At the SevenNet-l3i5 (machine-learned potential) level, MnAg5Al [P4/mmm] (remark: doubtful: it relaxed to a cell whose proportions differ from the given one's by over 8%) shows a formation energy of 0.10 eV/atom.

At the r²SCAN level, Na2ZnBr2I2 [P1, triclinic] shows a formation energy of -1.38 eV/atom.

According to HSE, Ba4PtNi [C2/m, monoclinic] has a formation energy of -0.34 eV/atom.

According to HSE, BaAl2Hf2O8 [P-3, trigonal] (remark: doubtful: it includes the strain energy of another functional's geometry) has a formation energy of -3.31 eV/atom.

According to r2SCAN+rVV10, C12H4At4Se2S4 [P-1, triclinic] has a formation energy of 0.26 eV/atom.

According to r2SCAN+SOC, Pb3Sn3S4Se2 [P3m1, trigonal] has a formation energy of -0.49 eV/atom.

At the GGA-PBEsol level, TiGaH6 [R-3m, rhombohedral] shows a formation energy of 0.15 eV/atom.

According to r²SCAN, ordered NaInAs0.75P0.25 [P1, triclinic] has a formation energy of -0.48 eV/atom.

According to vdW-DF2, TiNbRu3Al3 [Pmm2, orthorhombic] (remark: doubtful: it includes the strain energy of another functional's geometry) has a formation energy of -0.37 eV/atom.

According to r²SCAN, AgFeClBr3 [P1, triclinic] (remark: doubtful: it includes the strain energy of another functional's geometry) has a formation energy of -0.80 eV/atom.

At the r²SCAN level, ScNiLiAl [F-43m, cubic] shows a formation energy of -0.45 eV/atom.

At the r²SCAN level, HfIrAg [Cmcm] shows a formation energy of -0.51 eV/atom.

According to WC, Pd5AuP [P4/mmm, tetragonal] has a formation energy of -0.31 eV/atom.

According to LDA, ordered GaAs0.5Sb0.5 [R3m, rhombohedral] has a formation energy of -0.21 eV/atom.

At the HSE level, SbSeO [I4/mmm, tetragonal] (remark: doubtful: it includes the strain energy of another functional's geometry) shows a formation energy of -0.61 eV/atom.

At the GGA-PBEsol level, GaB5N3As3 [Cm, monoclinic] shows a formation energy of -0.27 eV/atom.